DFT results

Tl_i in amorphous Al₂O₃, q = +3, average of the lowest-energy sites of the cells / r2SCAN (remark: this method missed its lab check; a learned potential made the glass) / nearest-neighbor distance of Tl 2.12 angstrom